Simulation summary

compound  symmetry  case  method  remark  result
SrCaPt3Zn  R3m  +0.75% uniaxial strain along [1-100]  DFT-r2SCAN  -  N(E) within ~0.2 eV of E_F 0.279 states/eV per atom; total energy per atom referenced to zero strain 0.521 meV/atom; stress along the uniaxial loading direction (positive for tension) 1.159 GPa
InMg  P4/mmm  -  DFT-PBEsol  doubtful  Fermi-surface average of v_F 12.74 10⁵ m/s
SiSn  P63mc  under biaxial strain of +2% in the (0001) plane, other dimensions fixed  GFN1-xTB (tight binding)  -  lowest optical-branch frequency at the BZ center (negative for an imaginary mode) 23.38 cm^-1
intermetallic HfW  Fd-3m  -  DFT-r2SCAN  -  enthalpy of formation 0.2 eV/atom